{"formula": "Pd6Cu2In", "sg": "C2/m", "xc": "r²SCAN", "Pd 4d orbital occupancy per atom": 9.4, "EF-referenced center of mass of the occupied Pd 4d partial DOS [eV]": -2.58, "Cu 3d orbital occupancy per atom": 9.8, "EF-referenced center of mass of the occupied Cu 3d partial DOS [eV]": -2.11, "In 5s orbital occupancy per atom": 1.1, "EF-referenced center of mass of the occupied In 5s partial DOS [eV]": -6.41}
{"formula": "Au2 Pd2 Zn7", "sg": "C2/m", "xc": "r²SCAN", "Pd 4d orbital occupancy per atom": 9.6, "EF-referenced center of mass of the occupied Pd 4d partial DOS [eV]": -3.32, "Au 5d orbital occupancy per atom": 9.8, "EF-referenced center of mass of the occupied Au 5d partial DOS [eV]": -4.98, "Zn 3d orbital occupancy per atom": 10, "EF-referenced center of mass of the occupied Zn 3d partial DOS [eV]": -7.69}
{"formula": "Tl2TeO3", "sg": "P21/c", "xc": "r2SCAN+rVV10", "Te 5p orbital occupancy per atom": 2.0, "mean energy of the filled tellurium 5p states measured from the valence band edge [eV]": -4.22, "O 2p orbital occupancy per atom": 4.9, "mean energy of the filled oxygen 2p states measured from the valence band edge [eV]": -2.66}
{"formula": "In2 La1 Pb1", "sg": "P4/mmm", "xc": "r²SCAN", "In 5p orbital occupancy per atom": 1.8, "EF-referenced center of mass of the occupied In 5p partial DOS [eV]": -2.51, "Pb 6s orbital occupancy per atom": 1.5, "EF-referenced center of mass of the occupied Pb 6s partial DOS [eV]": -8.52, "Pb 6p orbital occupancy per atom": 2.3, "EF-referenced center of mass of the occupied Pb 6p partial DOS [eV]": -2.43}
{"formula": "Cu1 In1 La1 Pd1", "sg": "R3m", "xc": "r²SCAN", "La 5d orbital occupancy per atom": 2.1, "EF-referenced center of mass of the occupied La 5d partial DOS [eV]": -2.26, "La 4f orbital occupancy per atom": 0.2, "EF-referenced center of mass of the occupied La 4f partial DOS [eV]": -1.98, "Pd 4d orbital occupancy per atom": 9.3, "EF-referenced center of mass of the occupied Pd 4d partial DOS [eV]": -3.15}
{"formula": "La2IrGa10", "sg": "I4/mmm", "xc": "r²SCAN", "La 5d orbital occupancy per atom": 2.1, "EF-referenced center of mass of the occupied La 5d partial DOS [eV]": -2.69, "La 4f orbital occupancy per atom": 0.2, "EF-referenced center of mass of the occupied La 4f partial DOS [eV]": -1.33, "Ir 5d orbital occupancy per atom": 8.1, "EF-referenced center of mass of the occupied Ir 5d partial DOS [eV]": -2.84}
{"formula": "ordered Ba1.5Sr1.5SbN", "sg": "P63/mmc", "xc": "r2SCAN+rVV10", "N 2p orbital occupancy per atom": 4.8, "mean energy of the filled nitrogen 2p states measured from the valence band edge [eV]": -1.18}
{"formula": "Ga3 Rh1 Sc4", "sg": "P4/mmm", "xc": "r²SCAN", "Sc 3d orbital occupancy per atom": 1.9, "EF-referenced center of mass of the occupied Sc 3d partial DOS [eV]": -2.12, "Rh 4d orbital occupancy per atom": 8.4, "EF-referenced center of mass of the occupied Rh 4d partial DOS [eV]": -2.89, "Ga 4s orbital occupancy per atom": 1.2, "EF-referenced center of mass of the occupied Ga 4s partial DOS [eV]": -6.73}
{"formula": "Ga9 Hf1 Sc2", "sg": "P4/mmm", "xc": "r²SCAN", "Ga 4p orbital occupancy per atom": 2.1, "EF-referenced center of mass of the occupied Ga 4p partial DOS [eV]": -4.05}
{"formula": "Ba1 Cu1 O4", "sg": "P-1", "xc": "r²SCAN", "Ba 5p orbital occupancy per atom": 5.9, "mean energy of the filled barium 5p states measured from the valence band edge [eV]": -10.67, "Cu 3d orbital occupancy per atom": 9.0, "mean energy of the filled copper 3d states measured from the valence band edge [eV]": -3.10, "O 2p orbital occupancy per atom": 4.6, "mean energy of the filled oxygen 2p states measured from the valence band edge [eV]": -3.18}
{"formula": "Chevrel phase CdMo6Se8", "xc": "r²SCAN", "Cd 4d orbital occupancy per atom": 10, "EF-referenced center of mass of the occupied Cd 4d partial DOS [eV]": -9.35, "Mo 4d orbital occupancy per atom": 5.2, "EF-referenced center of mass of the occupied Mo 4d partial DOS [eV]": -2.43, "Se 4p orbital occupancy per atom": 4.5, "EF-referenced center of mass of the occupied Se 4p partial DOS [eV]": -3.38}
{"formula": "C12H12NO2P", "sg": "P21", "xc": "r2SCAN+rVV10", "O 2p orbital occupancy per atom": 4.8, "mean energy of the filled oxygen 2p states measured from the valence band edge [eV]": -2.96, "N 2p orbital occupancy per atom": 3.7, "mean energy of the filled nitrogen 2p states measured from the valence band edge [eV]": -4.17}
{"formula": "HfCuGa", "sg": "P63/mmc", "xc": "r²SCAN", "Hf 5d orbital occupancy per atom": 3.1, "EF-referenced center of mass of the occupied Hf 5d partial DOS [eV]": -2.31, "Cu 3d orbital occupancy per atom": 9.6, "EF-referenced center of mass of the occupied Cu 3d partial DOS [eV]": -3.46, "Ga 4s orbital occupancy per atom": 1.2, "EF-referenced center of mass of the occupied Ga 4s partial DOS [eV]": -7.04}
{"formula": "BiAs3S6", "sg": "P21/m", "xc": "r2SCAN+rVV10", "S 3p orbital occupancy per atom": 4.5, "mean energy of the filled sulfur 3p states measured from the valence band edge [eV]": -2.90}
{"formula": "BiNiNpO6", "sg": "P-31c", "xc": "r2SCAN+U", "Np 6d orbital occupancy per atom": 1.7, "mean energy of the filled neptunium 6d states measured from the valence band edge [eV]": -4.43, "Np 5f orbital occupancy per atom": 3.5, "mean energy of the filled neptunium 5f states measured from the valence band edge [eV]": -2.73, "O 2p orbital occupancy per atom": 4.7, "mean energy of the filled oxygen 2p states measured from the valence band edge [eV]": -3.10}
{"formula": "B4 Pt1 Sc1", "sg": "Pbam", "xc": "r²SCAN", "Sc 3d orbital occupancy per atom": 1.8, "EF-referenced center of mass of the occupied Sc 3d partial DOS [eV]": -3.64, "Pt 5d orbital occupancy per atom": 8.5, "EF-referenced center of mass of the occupied Pt 5d partial DOS [eV]": -5.35, "B 2p orbital occupancy per atom": 2.6, "EF-referenced center of mass of the occupied B 2p partial DOS [eV]": -5.44}
{"formula": "Cr1 O6 Rb1 U1", "sg": "P21/c", "xc": "r2SCAN+U", "Rb 4p orbital occupancy per atom": 6.0, "mean energy of the filled rubidium 4p states measured from the valence band edge [eV]": -9.14, "Cr 3d orbital occupancy per atom": 3.9, "mean energy of the filled chromium 3d states measured from the valence band edge [eV]": -4.00, "U 6d orbital occupancy per atom": 1.7, "mean energy of the filled uranium 6d states measured from the valence band edge [eV]": -3.84}
{"formula": "Ag1 Bi2 Ca1", "sg": "P4/mmm", "xc": "r2SCAN+rVV10", "Ag 4d orbital occupancy per atom": 9.9, "EF-referenced center of mass of the occupied Ag 4d partial DOS [eV]": -4.71, "Bi 6s orbital occupancy per atom": 1.9, "EF-referenced center of mass of the occupied Bi 6s partial DOS [eV]": -11.03, "Bi 6p orbital occupancy per atom": 3.8, "EF-referenced center of mass of the occupied Bi 6p partial DOS [eV]": -2.68}
{"formula": "Ni4 Sb1 Sc1", "sg": "F-43m", "xc": "r²SCAN", "Sb 5p orbital occupancy per atom": 3.7, "EF-referenced center of mass of the occupied Sb 5p partial DOS [eV]": -4.78}
{"formula": "Bi3 C2 Sc7", "sg": "Cmmm", "xc": "r²SCAN", "Bi 6p orbital occupancy per atom": 3.9, "EF-referenced center of mass of the occupied Bi 6p partial DOS [eV]": -3.51}
{"formula": "Na3YNp2S6", "sg": "C2/m", "xc": "r²SCAN", "Y 4d orbital occupancy per atom": 1.7, "Np 6d orbital occupancy per atom": 2.0, "Np 5f orbital occupancy per atom": 4.2, "mean energy of the filled neptunium 5f states measured from the valence band edge [eV]": -0.73, "S 3p orbital occupancy per atom": 4.8, "mean energy of the filled sulfur 3p states measured from the valence band edge [eV]": -3.35}
{"formula": "GaGeTe3", "sg": "Cmc21", "xc": "r2SCAN+rVV10", "Ga 4s orbital occupancy per atom": 1.2, "EF-referenced center of mass of the occupied Ga 4s partial DOS [eV]": -7.04, "Ga 4p orbital occupancy per atom": 1.9, "Ge 4s orbital occupancy per atom": 1.7, "EF-referenced center of mass of the occupied Ge 4s partial DOS [eV]": -7.70, "Ge 4p orbital occupancy per atom": 2.3}
{"formula": "Cs2In2(Te4O10)(TeO3)2", "sg": "P-1", "xc": "r²SCAN", "Cs 5p orbital occupancy per atom": 6.0, "mean energy of the filled cesium 5p states measured from the valence band edge [eV]": -6.00, "In 5s orbital occupancy per atom": 0.5, "mean energy of the filled indium 5s states measured from the valence band edge [eV]": -5.24, "In 5p orbital occupancy per atom": 0.8, "mean energy of the filled indium 5p states measured from the valence band edge [eV]": -3.71}
{"formula": "I8 Mn2 Pb1", "sg": "C2/m", "xc": "r2SCAN+U+rVV10", "Pb 6s orbital occupancy per atom": 2.0, "mean energy of the filled lead 6s states measured from the valence band edge [eV]": -6.94, "Pb 6p orbital occupancy per atom": 1.6, "Mn 3d orbital occupancy per atom": 5.3, "mean energy of the filled manganese 3d states measured from the valence band edge [eV]": -3.86, "I 5p orbital occupancy per atom": 5.3}